Calculated properties

Calculations on Ti<sub>6</sub>Al<sub>3</sub>C<sub>2</sub>N [Cm, monoclinic] with r2SCAN meta-GGA yield a calculated density of 4.136 g/cm3, a mean nearest-neighbor separation of 2.275 angstrom, a lattice parameter along the a axis of 5.241 angstrom, a unit-cell edge length b of 9.080 angstrom, a length of lattice vector c of 7.073 angstrom and a lattice parameter β (conventional cell) of 104.3 deg.
Calculations on antiperovskite Er<sub>3</sub>InC with DFT (PBEsol) (remark: not the ground state) yield a calculated density of 9.239 g/cm3, a mean nearest-neighbor separation of 2.617 angstrom, a lattice parameter along the a axis of 4.834 angstrom and a mean distance between the carbon site and the 6 closest atoms of 2.417 angstrom. Experimentally, Er3InC (Pm-3m) has a = 4.832 Å (cubic antiperovskite).
Calculations on Ba2CdBi2 [Cmc21] with r2SCAN meta-GGA yield a calculated density of 6.628 g/cm3, a mean nearest-neighbor separation of 3.225 angstrom, a lattice parameter along the a axis of 5.029 angstrom, a unit-cell edge length b of 18.74 angstrom, a length of lattice vector c of 8.560 angstrom and a Cd–neighbour distance averaged over the 4 closest atoms of 3.076 angstrom.
With r2SCAN+D3(BJ), we obtain for Mo3PtS7Te [P3m1] a calculated density of 6.048 g/cm3, a mean nearest-neighbor separation of 2.437 angstrom, a lattice parameter along the a axis of 3.259 angstrom, a length of lattice vector c of 24.93 angstrom and a mean distance between the platinum site and the 6 closest atoms of 2.414 angstrom.
Calculations on HfTa [Fd-3m, cubic] with DFT (PBEsol) yield a calculated density of 15.52 g/cm3, a mean nearest-neighbor separation of 2.923 angstrom, a lattice parameter along the a axis of 6.751 angstrom and a mean distance between the tantalum site and the 8 closest atoms of 2.923 angstrom.
Calculations on Y<sub>3</sub>CuAl<sub>5</sub> [P-62m, hexagonal] with r2SCAN meta-GGA yield a calculated density of 4.234 g/cm3, a mean nearest-neighbor separation of 2.765 angstrom, a lattice parameter along the a axis of 6.987 angstrom, a length of lattice vector c of 4.315 angstrom and a mean distance between the copper site and the 9 closest atoms of 2.757 angstrom.
Calculations on ScTi<sub>2</sub>InN [P4/mmm, tetragonal] with r2SCAN meta-GGA yield a calculated density of 5.716 g/cm3, a mean nearest-neighbor separation of 2.297 angstrom, a Ti–neighbour distance averaged over the 2 closest atoms of 2.098 angstrom and a Sc–neighbour distance averaged over the 2 closest atoms of 2.223 angstrom.
With r2SCAN+rVV10, we obtain for SnS<sub>2</sub> [R-3m, rhombohedral] a calculated density of 4.343 g/cm3, a mean nearest-neighbor separation of 2.571 angstrom, a lattice parameter along the a axis of 3.662 angstrom, a length of lattice vector c of 18.06 angstrom and a mean distance between the tin site and the 6 closest atoms of 2.571 angstrom. When SnS2 (hexagonal, P-3m1) is measured, the density is 4.5 g/cm³.
Calculations on TiVW<sub>6</sub> [P4/mmm, tetragonal] with r2SCAN meta-GGA yield a calculated density of 16.12 g/cm3, a mean nearest-neighbor separation of 2.713 angstrom, a lattice parameter along the a axis of 4.436 angstrom, a length of lattice vector c of 6.292 angstrom and a mean distance between the tungsten site and the 8 closest atoms of 2.719 angstrom.
Calculations on ordered K<sub>0.2</sub>Na<sub>0.8</sub>Br [R-3m, rhombohedral] with HSE06 hybrid DFT yield a calculated density of 3.066 g/cm3, a mean nearest-neighbor separation of 3.041 angstrom, a lattice parameter along the a axis of 4.321 angstrom, a length of lattice vector c of 53.30 angstrom and a mean distance between the bromine site and the 6 closest atoms of 3.065 angstrom.
Calculations on SnSi9 [I-4] with r2SCAN meta-GGA yield a calculated density of 2.896 g/cm3, a mean nearest-neighbor separation of 2.377 angstrom, a lattice parameter along the a axis of 8.762 angstrom, a length of lattice vector c of 5.549 angstrom and a mean distance between the tin site and the 4 closest atoms of 2.571 angstrom.
Calculations on SrCu<sub>3</sub>Si<sub>2</sub> [P6/mmm, hexagonal] with r2SCAN meta-GGA yield a calculated density of 5.772 g/cm3, a mean nearest-neighbor separation of 2.556 angstrom, a lattice parameter along the a axis of 5.479 angstrom, a length of lattice vector c of 3.700 angstrom and a mean distance between the copper site and the 4 closest atoms of 2.434 angstrom.